When the (110) surface of RaF2 (space group Fm-3m) (11.2 Å film) is calculated with r²SCAN, the computed band gap is 6.0 eV.

We ran HSE03 on C3 Cr2 Hf2 (space group No. 12) and found that its computed band gap is 0.0 eV.

When the (311) Ir1 Sn2 surface (space group No. 225) (5.7 Å film) is calculated with HSEsol, the computed band gap is 0.0 eV. Measurements on bulk Ir1 Sn2 (Fm-3m) find a band gap of 0 eV (a metal, no gap).

When Ag1 Au1 Mg1 Y1 (space group No. 139) is calculated with HSE12s, the computed band gap is 0.0 eV.

We ran HSE06 on Be1 Se1 Te3 Zn3 (space group No. 8) and found that its computed band gap is 2.0 eV.

When La1 N3 Nb1 Zr1 (space group No. 11) is calculated with HSE06, the computed band gap is 0.0 eV.

When the (110) Rh1 V2 W1 surface (space group No. 123) (8.6 Å film) is calculated with HSE06, the computed band gap is 0.0 eV.

When Mo1 Rh4 W1 (space group No. 2) is calculated with BEEF-vdW, the computed band gap is 0.0 eV.

We ran r²SCAN on a free-standing 2D crystal of Hf1 S2 Se2 Ti1 (space group No. 6) (1 layer) and found that its computed band gap is 0.4 eV.

We ran PBEsol on a (001)-cut slab of Ba4 In1 O1 (about 9 Å thick (on the ordered crystal's own axes), with Ca for the outermost Ba) and found that its computed band gap is 0.0 eV.

We ran HSE06 on Ir1 Ni5 (space group No. 189) and found that its computed band gap is 0.0 eV.

When the (010) C3 Ge1 Si4 surface (space group No. 26) (11.3 Å film) is calculated with HSE12, the computed band gap is 1.3 eV.